reaction 2/3 Ru3(CO)12(g) + 3 SiH4(g) → Ru2Si3(s) + 8 CO(g) + 6 H2(g) | rev-vdW-DF2 (remark: this method missed its lab check, putting depositions too far uphill) | reaction energy (electronic): 2.79 eV | reaction free energy ΔG(T = 200 °C, pi = 1 bar for each gas): -4.33 eV | reaction free energy ΔG(T = 300 °C, pi = 1 bar for each gas): -5.68 eV | reaction free energy ΔG(T = 400 °C, pi = 1 bar for each gas): -7.02 eV
lone gold atom on a free-standing one-layer GaSe membrane with one missing Se atom in the top face | RPBE on r2SCAN+rVV10 geometries (remark: the same calculation in r2SCAN+rVV10 missed its lab check; the highest hop lies on one face, not in the crossing) | energy of the transition state for crossing the sheet, with the free atom as zero: 0.19 eV | relative energy of the pass-through transition state (zero: adatom on pristine sheet): 0.44 eV
stack of α-In2Se3-type Ga2Se3 (fourfold side down), α-In2Se3-type Ga2Se3 (fourfold side down) and α-In2Se3-type Ga2Se3 (fourfold side up) (bottom to top) in AbBcA BaAcB AcBbA stacking, site order: bottom to top, uppercase = anion | LDA (remark: not checked against measurements; rough, as the gap is nearly or fully closed) | V_2 − V_1 (mean electrostatic potential at each layer's atoms, layers numbered from the bottom): -927.2 mV | V_3 − V_2 (mean electrostatic potential at each layer's atoms, layers numbered from the bottom): 35.9 mV
gas-phase reaction cyclo[C(CHCH2)CHCHCHCHCH] → cyclo[C(CCH2)CHCHCHCHCH] + H | a collision-limit estimate on r2SCAN-D4//PBE0-D3(BJ) with Lindemann falloff (remark: not checked against measurements) | lg(k_upper / s⁻¹) at 300 °C, 100 Pa of N2: -19.7
Rh(hfac)(CO)* dissociation to Rh(CO)* + hfac* on the (111) facet of rhodium, hfac: hexafluoroacetylacetonate | rev-vdW-DF2 (remark: this method missed its lab check) | ETS − EIS, with the adsorbed reactant as initial state: 0.66 eV
gaseous Mo(NtBu)Br⁺, triplet, cation of: bromo(tert-butylimido)molybdenum | ωB97X-D3(BJ) | energy of zero-point vibrations: 3.486 eV
monoclinic ZnGaInO4 in P2/m, gallium–oxygen divacancy (VGa–VO), ordered cation sublattice, most stable configuration taken separately for each charge state | HSE06 (remark: not checked against measurements) | ΔE^f (q = -1, EF = Ev, hydrostatic, ΔV/V0 = -1.5%): 44 meV | ΔE^f (q = -1, EF = Ev, hydrostatic, ΔV/V0 = +1.5%): -76 meV | E_form(ε_biax = -2%) − E_form(ε_biax = 0), (001) plane, q = -1, EF = EV: 297 meV | E_form(ε_biax = +2%) − E_form(ε_biax = 0), (001) plane, q = -1, EF = EV: -394 meV | ΔEf (q = -1, EF = E_VBM) at -1% strain under uniaxial stress along [100]: 37 meV | ΔEf (q = -1, EF = E_VBM) at +1% strain under uniaxial stress along [100]: -45 meV
Ni(CH2CHCH2)Cp adsorbed on Al/Ni-terminated NiAl(110) | rev-vdW-DF2 | length of the longest Ni-C bond within the adsorbed species: 2.15 Å | length of the longest C-C bond within the adsorbed species: 1.44 Å
fivefold-coordinated site on the α-AlF3 (01-12) surface, reaction Al* + 3 F* + SiBr4(g) → Al vacancy + AlF2Br(g) + SiFBr3(g) at a top Al atom (originally bonded to 5 F), 1.92 nm² supercell | r2SCAN+rVV10 (remark: this method missed its lab check on which materials etch) | ΔE_rxn per atom removed (overall reaction): 5.36 eV
a free-standing (110) film of 8 cation layers cut from monoclinic (P21/c) Hf0.5Zr0.5O2, Hf and Zr in alternate planes, with 3 × (O replaced by NH) on each face per 38 Å² cell | r2SCAN+rVV10 (remark: not checked against measurements) | bulk-referenced out-of-plane strain between cation planes 1 and 2 (labeled from the surface, two-face average): -10.1 % | bulk-referenced out-of-plane strain between cation planes 2 and 3 (labeled from the surface, two-face average): 2.0 % | bulk-referenced out-of-plane strain between cation planes 3 and 4 (labeled from the surface, two-face average): -2.4 % | bulk-referenced out-of-plane strain between cation planes 4 and 5 (labeled from the surface, two-face average): 1.5 %
Mo(CH2CHCH2)(CO)(ads) → Mo(CH2CHCH2)(ads) + CO(ads) on Mo(321) | harmonic transition-state theory on r2SCAN+rVV10//rev-vdW-DF2 (remark: the same calculation in rev-vdW-DF2 missed its lab check on barriers; the saddle has no imaginary mode on a rigid slab) | base-10 logarithm of the forward reaction rate constant in s⁻¹ at 200 °C: 3.2 | base-10 logarithm of the forward reaction rate constant in s⁻¹ at 300 °C: 4.9 | base-10 logarithm of the forward reaction rate constant in s⁻¹ at 400 °C: 6.0 | log₁₀(k_−1/s⁻¹), reverse step, per site with θ = 1 for each reacting adsorbate, T = 300 °C: 8.7
O-site vacancy in the amorphous phase of Ga2O3, independent structural model 1 with 180 atoms | DD-PBE0 (remark: a learned potential made the glass; not checked against measurements) | CTL (+2/0) depth from the CBM, most stable site at each charge: 0.79 eV
reaction Ru(PF3)5(g) + 3 CH3CH2I(g) + 15 H2(g) → Ru(s) + 3 C2H4(g) + 5 PH3(g) + 15 HF(g) + 3 HI(g) | rev-vdW-DF2 (remark: this method missed its lab check, putting depositions too far uphill) | reaction energy (electronic): 12.68 eV | reaction free energy ΔG(T = 200 °C, pi = 1 bar for each gas): 6.75 eV | reaction free energy ΔG(T = 300 °C, pi = 1 bar for each gas): 5.42 eV | reaction free energy ΔG(T = 400 °C, pi = 1 bar for each gas): 4.13 eV
W(110) (clean surface), reaction HfCpCl3 → Hf(C5H5)Cl2* + Cl* (HfCpCl3 = trichloro(cyclopentadienyl)hafnium) at a full inhibitor layer of acetylacetone (enol) (bound by Hacac → C5H7O2* + ½ H2; 2.7 per nm²), 1.48 nm² supercell, gas pressure 10 Pa | transition-state theory on r2SCAN+rVV10 (remark: not checked against measurements; from a constrained structure, not a true saddle; the product can fall back, so it assumes a further step that takes 1 s; with estimated vibrations) | log10 of the site-normalised net rate (s⁻¹) at 150 °C, parallel reactions not considered: -27.7 | log10 of the site-normalised net rate (s⁻¹) at 250 °C, parallel reactions not considered: -25.3 | log10 of the site-normalised net rate (s⁻¹) at 350 °C, parallel reactions not considered: -23.6
aqueous Si(OH)3-OSi(OH)3 + OH⁻ reaction (Si–O cleavage, SiO2 cluster model), 6 added explicit waters, c(etchant) = 1 mol/L, along the associative path | LC-ωPBE-D3(BJ)/SMD//B3LYP-D4 (remark: this method missed its lab check) | activation free energy at 25 °C (largest rise from the reactants or any earlier minimum): 61.1 kJ/mol | log10 of the Eyring rate constant per bond (s⁻¹) at 25 °C and 1 M etchant: 2.1
amorphous In-Ga mixed oxide with a molar In-to-Ga ratio of 1:1, O atom (bonded to 4 In; 2.25 Å from the defect) at an O vacancy (charge +2; the missing O was bonded to 2 In and 1 Ga; nearest metals In at 2.1 Å, In at 2.4 Å, Ga at 2.6 Å, Ga at 3.6 Å and In at 3.7 Å) | r2SCAN (remark: not checked against measurements; a learned potential made the glass; includes a lasting rearrangement of the glass; without the cell's charged background, about 0.2 eV higher per unit of positive charge; with the core hole its sign may differ) | initial-state O 1s core-level binding energy shift relative to the O average in the defect-free film: 0.55 eV | O 1s binding energy shift without final-state effects, relative to the same atom in the absence of the defect: 0.41 eV